First-principles data

amorphous Sn57In35Zn8 oxide
functional: r2SCAN+rVV10
remark: a learned potential made the glass
vibrational specific heat (harmonic, T = 500 K): 0.437 J/g·K
vibrational specific heat (harmonic, T = 600 K): 0.450 J/g·K